Simulation summary

Calculations on Fm-3m Rh(100) on P2/c YTaO4(001) with r²SCAN+rVV10 (remark: this method failed a lab check: work of separation) yield a work of separation W_sep of 1.56 J m⁻².

Calculations on the triclinic CaGe2O5 (100)/SiO2 (110) [I-42d] interface with r²SCAN+rVV10 with HSE06 band edges yield a valence band step from SiO2 to CaGe2O5 of 1.70 eV and a conduction band step from SiO2 to CaGe2O5 of -1.46 eV.

With HSE06 with spin–orbit coupling, we obtain for In0.125Al0.3125Ga0.5625As/In0.125Al0.0625Ga0.8125As0.75P0.25 on a (001) GaAs substrate a conduction band step from In0.125Al0.3125Ga0.5625As to In0.125Al0.0625Ga0.8125As0.75P0.25 of -0.0968 eV, a valence band step from In0.125Al0.0625Ga0.8125As0.75P0.25 to In0.125Al0.3125Ga0.5625As of -0.00235 eV, a computed band gap Eg of In0.125Al0.3125Ga0.5625As of 1.57 eV and a computed band gap Eg of In0.125Al0.0625Ga0.8125As0.75P0.25 of 1.47 eV.

With r²SCAN+rVV10, we obtain for I41/amd Sn(101) on Pm-3m LaPb3(111) a work of separation W_sep of 1.10 J m⁻², a shortest distance across the interface of 3.18 Å and a work function difference (Sn minus LaPb3) of 0.484 eV.